DFT results

| compound | space group | system | theory | remark | surface energy [J m-2] |
|---|---|---|---|---|---|
| La2CoMnO6 | P21/c | (010) facet, t_film = 8.1 Å | GGA-PBEsol | - | 1.23 |
| MnFe3Co | Imm2 | (100) surface, 6.0 Å film | MEAM (force field) | - | 2.15 |
| NiPt | P3m1 | (11-20) facet, t_film = 8.0 Å | LDA | doubtful: it includes the strain energy of another functional's geometry | 2.81 |
| PdZn5 | Amm2 | (110) surface, 7.0 Å film | PET-OMat-S (machine-learned potential) | - | 0.55 |
| LiVSe2 | R3m | (11-20) surface, 10.1 Å film | PET-OMAD-S+D3(BJ) (machine-learned potential) | - | 1.56 |
| ScZr2In3 | Cmmm | (100) facet, t_film = 13.2 Å | r²SCAN | - | 1.23 |
| Pb2Sn2SeTe3 | C2/m | (010) facet, t_film = 11.1 Å | GGA-PBEsol | - | 0.42 |
| Sr2Cu | I4/mcm | (101) facet, t_film = 12.9 Å | PBEsol+D3(BJ) | doubtful: it includes the strain energy of another functional's geometry | 0.61 |
| B4PAsSb2 | R3m | (11-20) facet, t_film = 3.5 Å | GGA-PBEsol | - | 1.00 |
| KInSe | Cmcm | (110) facet, t_film = 11.8 Å | r²SCAN+D3(BJ) | doubtful: it includes the strain energy of another functional's geometry | 0.64 |
| ScRuNiSi2 | I-4m2 | (100) surface, 5.8 Å film | HSE12s | doubtful: it includes the strain energy of another functional's geometry | 2.29 |
| BaRh2Zn | R-3m | (11-20) facet, t_film = 11.1 Å | r²SCAN+SOC | doubtful: it includes the strain energy of another functional's geometry | 1.14 |
| FeRh2Sn | I4/mmm | (100) surface, 8.2 Å film | SevenNet-0 (machine-learned potential) | - | 1.43 |
| CrRh | Cmmm | (100) facet, t_film = 8.6 Å | r²SCAN+rVV10 | - | 3.35 |
| CaCl2 | P42/mnm | (101) facet, t_film = 3.5 Å | GGA-PBEsol | - | 0.35 |
| LaRuCoB2 | I-4m2 | (100) facet, t_film = 7.5 Å | BEEF-vdW | doubtful: it includes the strain energy of another functional's geometry | 2.11 |
| Mg3PtGa3Ge2 | P-62m | (10-10) surface, 5.8 Å film | r²SCAN | - | 0.90 |
| SrNiF6 | R-3m | (11-20) facet, t_film = 10.7 Å | PBEsol+U | - | 0.27 |
| TiNiCuAl | F-43m | (110) facet, t_film = 10.4 Å | EAM (force field) | - | 1.39 |
| Hf5RhSb2 | I4/mcm | (101) facet, t_film = 9.8 Å | PET-MAD-S 1.6 (machine-learned potential) | - | 1.72 |
| Mn2CoAl2B2 | Cmmm | (100) facet, t_film = 7.1 Å | GGA-PBEsol | - | 3.43 |
| KAgC2 | P4/mmm | (110) facet, t_film = 9.0 Å | HSE | - | 0.14 |
| alpha-TiPt | - | (110) facet, t_film = 5.9 Å | r²SCAN | - | 2.06 |
| YIr2B2 | Fddd | (010) facet, t_film = 9.2 Å | LDA | doubtful: it includes the strain energy of another functional's geometry | 2.39 |